Computed values

PET-OMAD-S (machine-learned potential) gives NaLaLiInCl6 (R3) a ΔEf of -1.71 eV per atom. DFT-r2SCAN gives LaMgAsO (P4/nmm) a conduction-band effective mass of 0.43 m_0. DFT-HSE06 predicts that RhPdAs (P4/nmm) has a stiffness matrix element C33 of 327.5 GPa, a stiffness matrix element C44 of 35.02 GPa, a polycrystalline Poisson's ratio ν (Hill average) of 0.355, an aggregate compressional wave velocity VP of 4.882 km s⁻¹, a transverse sound velocity vt of the polycrystalline aggregate of 2.312 km s⁻¹ and a Debye temperature from elastic wave velocities of 311.8 K. DFT (LDA) gives NiPdCu8In2 (Immm) (remark: doubtful: it includes the strain energy of another functional's geometry) a ΔEf of -0.02 eV per atom. DFT-HSE06 predicts that HfMo2Si2C5 (R3m) has a calculated Eg of 0.00 eV. DFT-PBEsol gives K2PtS2 (Cmc21) a shear modulus (VRH average) of 15.87 GPa, a VRH-averaged elastic modulus E of 41.79 GPa, a maximum phonon frequency at Γ (simulation cell) of 351.9 cm⁻¹, a polycrystalline Poisson's ratio ν (Hill average) of 0.317, an aggregate compressional wave velocity VP of 3.584 km s⁻¹ and a transverse sound velocity vt of the polycrystalline aggregate of 1.857 km s⁻¹. PBEsol+SOC gives La6IrO12 (R-3) a calculated Eg of 0.39 eV. DFT-HSE06 gives HfTe (P-6m2) (P = 4 GPa) a DOS near EF (about ±0.2 eV) of 0.081 states/eV per atom. DFT-HSE06 gives LuOH (R-3m) a bulk modulus K of 123 GPa. rVV10 predicts that Zr2SnS2Se4 (P3m1) has a bulk modulus K of 36 GPa. MACE-MPA-0 (machine-learned potential) predicts that K2AcYSe4 (P2/m) has a shear modulus (VRH average) of 19.38 GPa, a VRH-averaged elastic modulus E of 48.41 GPa, a polycrystalline Poisson's ratio ν (Hill average) of 0.249, an aggregate compressional wave velocity VP of 3.580 km s⁻¹, a transverse sound velocity vt of the polycrystalline aggregate of 2.070 km s⁻¹ and a Debye temperature from elastic wave velocities of 214.2 K. HISS+SOC predicts that MgCd3Hg2S6 (P3m1) has a calculated Eg (direct) of 1.795 eV and a hole effective mass mh* harmonically averaged over directions of 0.428 m_0. SCAN predicts that FrPtF6 (R-3m) (-1% biaxial strain in the (0001) plane) has a DOS near EF (about ±0.2 eV) of 1.593 states/eV per atom. DFT-PBEsol gives WMo2 (Cmmm) a volume per atom of 15.5 Å3/atom. Experiment gives Y2O3 (cubic, Ia-3) a band gap of 5.6 eV. DFT-PBEsol predicts that A-type Y2O3 (P-3m1) has a calculated Eg of 4.12 eV. MACE-MPA-0 (machine-learned potential) predicts that LaGa4 (I4/mmm) has a ΔEf of -0.52 eV per atom.